DFT results

formula & symmetry & theory & interband ε2 (3 eV) & interband ε2 (5 eV) \\
\hline
La$_{3}$Ni$_{8}$Zn$_{3}$ & Immm & r2SCAN & 13 & 6.7 \\
Y$_{4}$Ir$_{3}$Pd & P4/mmm & r2SCAN & 8.1 & 12 \\